Calculated properties

When a Ga atom (bonded to 4 O; 3.69 Å from the defect) at interstitial H (charge +1; as a hydroxyl; nearest metals Ga at 2.5 Å, Ga at 2.5 Å, Ga at 2.8 Å, Ga at 2.9 Å and Ga at 3.2 Å) in amorphous Ga2O3 is calculated with r2SCAN (remark: such values missed their lab check; a learned potential made the glass; includes a lasting rearrangement of the glass), the quadrupole coupling C_Q of ⁷¹Ga is 18.5 MHz and the field-gradient asymmetry η is 0.76. When a Ga atom (bonded to 4 O; 3.10 Å from the defect) at an O vacancy holding one H (charge -1; as H on metal; the missing O was bonded to 3 Ga; nearest metals Ga at 1.8 Å, Ga at 1.8 Å, Ga at 1.9 Å, Zn at 3.6 Å and Ga at 3.6 Å) in amorphous Ga-Zn oxide (Ga:Zn = 5:1) is calculated with r2SCAN (remark: such values missed their lab check; a learned potential made the glass; metals trap two of the electrons), the quadrupole coupling C_Q of ⁷¹Ga is -10.4 MHz and the field-gradient asymmetry η is 0.85. When a Ga atom (bonded to 5 O; 3.39 Å from the defect) at an O vacancy holding one H (charge -1; as H on metal; the missing O was bonded to 3 Ga; nearest metals Ga at 1.8 Å, Ga at 1.8 Å, Ga at 2.6 Å, Ga at 3.4 Å and Ga at 3.5 Å) in amorphous In-Ga mixed oxide with a molar In-to-Ga ratio of 1:5 is calculated with r2SCAN (remark: such values missed their lab check; a learned potential made the glass; metals trap two of the electrons, and in HSE06 such forms are almost never as stable as charge +1; includes a lasting rearrangement of the glass), the quadrupole coupling C_Q of ⁷¹Ga is 27.9 MHz and the field-gradient asymmetry η is 0.32. When a Ga atom (bonded to 4 O; 3.24 Å from the defect) at interstitial H (charge -1; as H on metal; nearest metals Ga at 1.6 Å, Zn at 2.9 Å, Zn at 3.1 Å, Ga at 3.2 Å and Zn at 3.4 Å) in amorphous Ga-Zn mixed oxide with a molar Ga-to-Zn ratio of 1:2 is calculated with LAK on r2SCAN geometries (remark: such values missed their lab check; a learned potential made the glass; usually not the lowest form at this charge), the quadrupole coupling C_Q of ⁷¹Ga is -17.9 MHz. When a Ga atom (bonded to 4 O; 3.73 Å from the defect) at interstitial H (charge -1; as H on metal; nearest metals Ga at 1.5 Å, Ga at 2.6 Å, Ga at 2.8 Å, Ga at 3.1 Å and Zn at 3.1 Å) in amorphous Ga-Zn oxide (Ga:Zn = 2:1) is calculated with r2SCAN (remark: such values missed their lab check; a learned potential made the glass; usually not the lowest form at this charge; includes a lasting rearrangement of the glass), the quadrupole coupling C_Q of ⁷¹Ga is 16.0 MHz and the field-gradient asymmetry η is 0.57. We ran HSE06 on r2SCAN geometries on a Ga atom (neighbours O at 1.84, 1.86 and 1.95 Å; H at 1.56 Å; nearest metal Zn at 2.81 Å; 1.56 Å from the defect) at an O vacancy holding two H (charge 0; as two H on metals; the missing O was bonded to 1 In, 1 Ga and 1 Zn; nearest metals Ga at 1.7 Å, Zn at 2.1 Å, In at 2.3 Å, Ga at 3.3 Å and Ga at 3.7 Å) in amorphous phase of In-Ga-Zn-O with 1:4:1 cation stoichiometry (remark: such values missed their lab check; a learned potential made the glass; the sign means little, as η is near 1) and found that its quadrupole coupling C_Q of ⁷¹Ga is -21.9 MHz and its field-gradient asymmetry η is 0.92. We ran HSE06 on r2SCAN geometries on a Ga atom (bonded to 4 O at 1.82 to 1.92 Å) (the higher in coupling of 2 such) in amorphous In-Ga mixed oxide with a molar In-to-Ga ratio of 1:2 (pristine structure from quench run 6) (remark: such values missed their lab check; a learned potential made the glass) and found that its quadrupole coupling C_Q of ⁷¹Ga is 22.9 MHz.